Calculated properties

[PW91] orthorhombic Y3NbO7 (space group Cmmm), 20 GPa: directionally averaged hole effective mass (harmonic mean) = 1.472 m_e
[PBEsol] tetragonal HfTiO4 (space group P-4m2), 12 GPa (remark: doubtful): directionally averaged hole effective mass (harmonic mean) = 1.380 m_e
[PBEsol] orthorhombic Sr2HfTiO6 (space group Amm2) (remark: doubtful): directionally averaged hole effective mass (harmonic mean) = 1.329 m_e
[GLLB-SC] monoclinic HfSi5N8 (space group Pm): directionally averaged hole effective mass (harmonic mean) = 1.373 m_e
[PBEsol] orthorhombic Ga2Al2Sb3As (space group Fmm2) (remark: doubtful: the gap is so narrow that the bands may be inverted): directionally averaged hole effective mass (harmonic mean) = 0.102 m_e
[LDA] monoclinic InAlN2 (space group Cm), -1.5% uniaxial deformation along [100]: directionally averaged hole effective mass (harmonic mean) = 0.427 m_e, total energy per atom referenced to zero strain = 2.090 meV atom⁻¹, stress along the uniaxial loading direction (positive for tension) = -3.315 GPa
[r2SCAN] trigonal In2O3 (space group P-3m1) (remark: doubtful): directionally averaged hole effective mass (harmonic mean) = 1.406 m_e
[PBEsol] orthorhombic BiSbO4 (space group Cmmm), biaxial ε_∥ = +0.8%, (001) plane: directionally averaged hole effective mass (harmonic mean) = 0.687 m_e, total energy per atom referenced to zero strain = 1.274 meV atom⁻¹, mean in-plane stress (negative in compression) = 2.035 GPa
[PBE] monoclinic YLaSi2O7 (space group C2) (remark: doubtful): directionally averaged hole effective mass (harmonic mean) = 2.485 m_e
[PBEsol+D3] rhombohedral Al2AsSb (space group R3m): directionally averaged hole effective mass (harmonic mean) = 0.191 m_e
[PBE] rhombohedral RbAuC2N2 (space group R-3) (remark: doubtful): directionally averaged hole effective mass (harmonic mean) = 1.732 m_e
[PBEsol] tetragonal Li2SrSnS4 (space group I-42m), -1.2% uniaxial deformation along [100]: directionally averaged hole effective mass (harmonic mean) = 0.791 m_e, total energy per atom referenced to zero strain = 0.669 meV atom⁻¹, stress along the uniaxial loading direction (positive for tension) = -0.825 GPa
[LDA] orthorhombic Al3GaSb2As2 (space group Cmm2), biaxial ε_∥ = +3.6%, (001) plane (remark: doubtful: the gap is so narrow that the bands may be inverted): directionally averaged hole effective mass (harmonic mean) = 0.104 m_e
[PBE] KScHf2O6 (space group Amm2), at 10 GPa: directionally averaged hole effective mass (harmonic mean) = 1.771 m_e
[PBE+D3(BJ)] alpha-NaS (space group P-62m), biaxial ε_∥ = +0.8%, (0001) plane: directionally averaged hole effective mass (harmonic mean) = 1.086 m_e
[PBE] tetragonal Cs2PbZnBr6 (space group I4/m) (remark: doubtful): directionally averaged hole effective mass (harmonic mean) = 0.735 m_e
[PBE] trigonal Zn3S2Se (space group P3m1), biaxial ε_∥ = +3%, (0001) plane: directionally averaged hole effective mass (harmonic mean) = 0.372 m_e, total energy per atom referenced to zero strain = 14.87 meV atom⁻¹, mean in-plane stress (negative in compression) = 3.632 GPa
[PBEsol] orthorhombic SiO2 (space group Ima2) (remark: doubtful): directionally averaged hole effective mass (harmonic mean) = 3.777 m_e
[PBEsol] cubic BaSrTiZrO6 (space group F-43m), biaxial ε_∥ = -2.4%, (001) plane (remark: doubtful): directionally averaged hole effective mass (harmonic mean) = 1.194 m_e
[r2SCAN] tetragonal In2GaAlP4 (space group P-4m2), biaxial ε_∥ = -1%, (001) plane: directionally averaged hole effective mass (harmonic mean) = 0.245 m_e, total energy per atom referenced to zero strain = 1.758 meV atom⁻¹, mean in-plane stress (negative in compression) = -1.203 GPa
[PBEsol] rhombohedral Ag2TaNbO6 (space group R-3), +1% uniaxial deformation along [0001]: directionally averaged hole effective mass (harmonic mean) = 1.601 m_e, total energy per atom referenced to zero strain = 0.526 meV atom⁻¹, stress along the uniaxial loading direction (positive for tension) = 1.557 GPa
[PBE] triclinic YIn2Ga9N12 (space group P1) (remark: doubtful): directionally averaged hole effective mass (harmonic mean) = 0.415 m_e
[PBEsol+D3] orthorhombic Si2GeO6 (space group C222), +2% uniaxial deformation along [100] (remark: doubtful): directionally averaged hole effective mass (harmonic mean) = 2.671 m_e
[PBE] rhombohedral TiZrO4 (space group R-3m): directionally averaged hole effective mass (harmonic mean) = 0.642 m_e